Formula & Space group & System & Theory & Surface formation energy [J/m^2] & measured \\
\hline
orthorhombic intermetallic PmBi$_2$ & Pnma & (1 1 2) slab & r2SCAN & 0.52 & - \\
cubic intermetallic PrEuPd$_4$ & F-43m & (3 3 1) slab & r2SCAN & 1.24 & - \\
orthorhombic ordered Ga$_{0.75}$Al$_{0.25}$N & Pmn2$_1$ & (2 3 0) slab & r2SCAN & 2.06 & - \\
tetragonal Zr$_3$P (zirconium phosphide) & P4$_2$/n & (4 1 1) slab & r2SCAN & 1.85 & - \\
BaPd5Si2 & Immm & (103) surface & r2SCAN & 0.96 & - \\
tetragonal ZrO$_2$ & - & (1 0 2) slab & r2SCAN+rVV10 & 1.74 & ZrO2 (tetragonal, P42/nmc): mean surface energy 0.9 J/m² (nanostructure, surface enthalpy, nanocrystalline samples, area from XRD crystallite size, oxide melt solution calorimetry) \\
monoclinic NaAsS$_2$ & P2$_1$/c & (1 1 0) slab & r2SCAN & 0.18 & - \\
tetragonal intermetallic Ti$_2$CuIn & P4/mmm & (0 0 1) slab & r2SCAN+rVV10 & 1.99 & - \\